DFT results

When rhombohedral Sn2CdPb2S5 in R-3m is calculated with HSE06 hybrid DFT, the calculated energy gap is 0.6 eV. When monoclinic Au2Rb5CsBr4 in C2/m (-1% biaxial strain in the (001) plane) is calculated with HSE06 hybrid DFT, the calculated energy gap is 3.8 eV. We ran DFT-LDA on tetragonal IrTa in I4_1/amd and found that its calculated energy gap is 0.0 eV. When tetragonal YLa2Ag in P4mm (on the lattice of MgLa2Y) is calculated with HSE06 hybrid DFT, the calculated energy gap is 0.0 eV. We ran PBEsol+DMFT on MnZn2CoSe4 in P-42m (+1.5% uniaxial strain along [001]) and found that its calculated energy gap is 1.6 eV. When Co2TaSi2 in I4/mmm is calculated with HSE12s, the calculated energy gap is 0.0 eV. We ran DFT (PBEsol) on TiV2SnS8 in P2/m and found that its calculated energy gap is 0.0 eV. We ran HISS+SOC on tetragonal AlWNbTi in P4mm (at 5 GPa) and found that its calculated energy gap is 0.0 eV. We ran HSE06+D3(BJ) on Nb2TeSe3 in P3m1 and found that its calculated energy gap is 0.0 eV. When cubic InRh2Li in Fm-3m is calculated with vdW-DF-cx, the calculated energy gap is 0.0 eV. We ran HISS on tetragonal TaSc4Mg3 in P4/mmm and found that its calculated energy gap is 0.0 eV. We ran HSE06 hybrid DFT on tetragonal Al3In2Sb5 in I-4m2 and found that its calculated energy gap is 1.4 eV. When tetragonal TiSiC2 in P-4m2 (+1% uniaxial strain along [001]) is calculated with mTASK, the calculated energy gap is 0.7 eV. When orthorhombic Ga3P2As in Pmm2 (on the lattice of In3P2As) is calculated with DFT-LDA, the calculated energy gap is 0.0 eV. When cubic Zn12Mn in Im-3 is calculated with r2SCAN meta-GGA, the calculated energy gap is 0.0 eV. When orthorhombic LuMgNO in Pmc2_1 (on the lattice of MgLaNO) is calculated with HSE06 hybrid DFT, the calculated energy gap is 2.6 eV.